Simulation summary

Calculations on the dissociation step *Mo(C2H5)F2 → *MoF2 + *C2H5 on the (110) facet of Mo with harmonic transition-state theory on rev-vdW-DF2 (remark: this method missed its lab check on barriers) yield a log10 of the forward rate constant in s⁻¹ (200 °C) of 9.0, a log10 of the forward rate constant in s⁻¹ (300 °C) of 9.6, a log10 of the forward rate constant in s⁻¹ (400 °C) of 10.1 and a log10 of the backward rate constant in s⁻¹ (300 °C, per site at unit coverages) of 4.0.
Calculations on the reaction Ru(Me-amd)(CO)2* → Ru(Me-amd)(CO)* + CO* on Ru(10-15) (Me-amd: N,N'-dimethylacetamidinate) with harmonic transition-state theory on RPBE//rev-vdW-DF2 yield a log10 of the forward rate constant in s⁻¹ (200 °C) of 13.0, a log10 of the forward rate constant in s⁻¹ (300 °C) of 13.1, a log10 of the forward rate constant in s⁻¹ (400 °C) of 13.1 and a log10 of the backward rate constant in s⁻¹ (300 °C, per site at unit coverages) of 11.6.